{"formula": "AgCuAl6", "sg": "Fm-3m", "case": "Pt substituting for Cu, 1 in 4", "xc": "DFT (r2SCAN)", "remark": "doubtful", "density of electronic states g(E) within roughly 0.4 eV on either side of the Fermi level [states/eV per atom]": 0.366}
{"formula": "LiAlSi2O6", "sg": "C2/c", "xc": "SevenNet-l3i5 (machine-learned potential)", "E_f [eV per atom]": -2.78, "expt.": "formation enthalpy -3053.5 kJ/mol (α-spodumene, 298.15 K)"}
{"formula": "orthorhombic SrHN", "sg": "Pnma", "case": "(010)-oriented surface, 3.9 Å film", "xc": "DFT (PBEsol)", "VBM depth below vacuum [eV]": 3.11}
{"formula": "Te2BiAsCl2", "sg": "Cm", "xc": "DD-r2SCANH", "calculated E_gap [eV]": 1.65}
{"formula": "CrWN2", "sg": "Pmm2", "case": "Nb substituting for W, under -1.6% of biaxial strain in the (001) plane ({10-10} on the underlying hexagonal axes), 12.5% Nb", "xc": "vdW-DF-C09", "density of electronic states g(E) within roughly 0.4 eV on either side of the Fermi level [states/eV per atom]": 0.583}
{"formula": "hexagonal MnCu₄In", "sg": "P6₃mc", "case": "(10-10)-oriented surface, 8.4 Å film", "xc": "DFT (r2SCAN)", "remark": "doubtful: the result may have an error that comes from the set-up or the analysis", "largest single-site spin moment (m_max) [μ_B]": 4.335}
{"formula": "monoclinic Mo₂SiGe₃", "sg": "Cm", "case": "neutral molybdenum monovacancy (V(Mo)) (next to 8 Ge and 2 Si), 36-atom cell", "xc": "hybrid DFT (HSE06)", "density of electronic states g(E) within roughly 0.4 eV on either side of the Fermi level [states/eV per atom]": 0.117}
{"formula": "rhombohedral Ta₅V₂C₇", "sg": "R-3m", "case": "phosphorus substituting for carbon (P(C)) (site 4 of 4), 14.3% P", "xc": "HSEsol", "density of electronic states g(E) within roughly 0.4 eV on either side of the Fermi level [states/eV per atom]": 0.328}
{"formula": "Co3NiMn4", "sg": "Im-3m", "xc": "DFT (LDA)", "density of electronic states g(E) within roughly 0.4 eV on either side of the Fermi level [states/eV per atom]": 1.063, "spin polarization near EF [%]": 39.91, "largest single-site spin moment (m_max) [μ_B]": 2.841}
{"formula": "tetragonal PbTe₂", "sg": "I4/mcm", "case": "(100)-oriented surface, 3.4 Å film", "xc": "MS1", "work function [eV]": 4.83}
{"formula": "hexagonal KScO₂", "sg": "P6₃/mmc", "xc": "HSE12", "calculated smallest valence-to-conduction band gap at the same k-point [eV]": 6.578}
{"formula": "Zr3S3Se2Te", "sg": "P3m1", "xc": "HSE06+D3(BJ)", "E_f [eV per atom]": -1.61}
{"formula": "tetragonal Ta₄GaB", "sg": "P4/mcc", "case": "(101)-oriented surface, 9.6 Å film", "xc": "DFT (r2SCAN)", "work function [eV]": 3.82}
{"formula": "Fe₁₀Si", "case": "slab model of the (100) surface, about 10 Å thick", "xc": "optPBE-vdW", "total magnetic moment per atom [Bohr magnetons per atom]": 2.08}
{"formula": "Hf2IrSi2", "sg": "Immm", "case": "(100) surface, 7.5 Å film", "xc": "HSE12+SOC", "density of electronic states g(E) within roughly 0.2 eV on either side of the Fermi level [states/eV per atom]": 0.469}
{"formula": "orthorhombic Ta₂O₅ (tantala)", "sg": "Pmmn", "case": "chromium substituting for tantalum (Cr(Ta)), 25% Cr", "xc": "r2SCAN+rVV10", "total magnetization of the cell [μ_B]": 1}
{"formula": "monoclinic HgZn₇S₈", "sg": "Cm", "case": "neutral sulfur monovacancy (V(S)) (site 3 of 8), 32-atom cell, from the pure elements", "xc": "DFT (r2SCAN)", "formation energy [eV]": 4.03}
{"formula": "tetragonal PTO", "case": "rhenium substituting for lead (Re(Pb)), 1 in 8", "xc": "DFT (r2SCAN)", "total magnetization of the cell [μ_B]": 3}
{"formula": "rhombohedral Al4C3", "sg": "R-3m", "case": "V substituting for Al (4-fold site), 1 in 36", "xc": "DFT (r2SCAN)", "total magnetization of the cell [μ_B]": 2, "largest single-site spin moment (m_max) [μ_B]": 1.391}
{"formula": "cubic MgZrIrCo", "sg": "F-43m", "case": "platinum substituting for cobalt (Pt(Co)), 1 in 8", "xc": "DFT (r2SCAN)", "density of electronic states g(E) within roughly 0.4 eV on either side of the Fermi level [states/eV per atom]": 0.465, "spin polarization near EF [%]": -4.40, "largest single-site spin moment (m_max) [μ_B]": 1.337}
{"formula": "orthorhombic Sc₂InAl₂N₅", "sg": "Imm2", "xc": "DFT (r2SCAN)", "E_f [eV per atom]": -1.32}
{"formula": "Ga6NAs4Sb", "sg": "Cm", "xc": "DFT (r2SCAN)", "lattice parameter along the a axis [Å]": 14.71, "b-axis lattice constant [Å]": 3.909, "c [Å]": 9.325}
{"formula": "Hf2ZrV2Se10", "sg": "C2/m", "case": "P substituting for Se (next to 2 Hf and 1 V), 5% P", "xc": "HSE06+D3(BJ)", "remark": "doubtful: the cells may differ in a second way, such as a distortion that only some of them made, so their differences needn't come from the stated change", "density of electronic states g(E) within roughly 0.4 eV on either side of the Fermi level [states/eV per atom]": 0.158, "spin polarization near EF [%]": 18.25, "total magnetization of the cell [μ_B]": 3.973}
{"formula": "orthorhombic Ag₂SbTe₂Se", "sg": "Cmc2₁", "xc": "DFT (r2SCAN)", "E_f [eV per atom]": -0.06}
{"formula": "tetragonal Rh₅Pt₄", "sg": "I4/mmm", "case": "(001)-oriented surface, 7.7 Å film", "xc": "hybrid DFT (HSE06)", "remark": "doubtful: it includes the strain energy of another functional's geometry", "specific surface energy [J/m2]": 2.36}
{"formula": "trigonal WMoAl₂N₄", "sg": "P3m1", "xc": "PET-MAD-S 1.6 (machine-learned potential)", "E_f [eV per atom]": -0.86}
{"formula": "tetragonal Ta₄AlSi", "sg": "I422", "xc": "SOGGA", "density of electronic states g(E) within roughly 0.2 eV on either side of the Fermi level [states/eV per atom]": 0.619}
{"formula": "monoclinic Pb₃SSeTe", "sg": "C2/m", "case": "(100)-oriented surface, 19.5 Å film", "xc": "hybrid DFT (HSE06)", "calculated E_gap [eV]": 0.89}
{"formula": "Ga3NP2", "sg": "R3", "case": "S substituting for P (site 2 of 2), 1 in 8", "xc": "DFT (PBEsol)", "calculated gap between the highest occupied and lowest unoccupied levels [eV]": 0.000}
{"formula": "FeNi5Ga2", "sg": "I4/mmm", "case": "(100) surface, 7.3 Å film", "xc": "hybrid DFT (HSE06)", "calculated E_gap [eV]": 0.00}
{"formula": "hexagonal TiVC₂", "sg": "P6₃/mmc", "case": "(11-20)-oriented surface, 7.4 Å film", "xc": "hybrid DFT (HSE06)", "spin polarization near EF [%]": 64.57, "largest single-site spin moment (m_max) [μ_B]": 1.210}
{"formula": "rhombohedral Ti₂CSb", "sg": "R-3m", "case": "(11-20)-oriented surface, 9.6 Å film", "xc": "vdW-DF-cx", "work function [eV]": 4.10}